Calculated properties

r2SCAN gives Y3FeIn2Al3 (P-62m) a Vzz at the Y nucleus of -4.81 ×10²¹ V/m², an asymmetry parameter η of the Y EFG tensor of 0.42, a Vzz at the Fe nucleus of -1.70 ×10²¹ V/m², an asymmetry parameter η of the Fe EFG tensor of 0.60, a Vzz at the In nucleus of -13.2 ×10²¹ V/m² and an asymmetry parameter η of the In EFG tensor of 0.07.